Compound, System, Method, Remark, Ge-H WBO (bond to leaving group), net atomic charge of the germanium centre from intrinsic atomic orbitals [e], IAO charge q(H) of the leaving atom [e], Wiberg bond index of the forming Ge–O bond
transition state in the aqueous oxidation of the Ge-H bond of GeH2(GeH3)-H (a cluster model of germanium) by H2SO5, "3 further explicit waters, etchant at 1 mol/L, its parts already together, one-step oxidation; at this point: Ge-O forms, H-O forms, Ge-H breaks, O-O breaks and H transfer", ωB97M-V/SMD//B3LYP-D4, "probably too high, as this functional overestimates saddles with a long O-O bond", 0.69, 0.32, 0.00, 0.10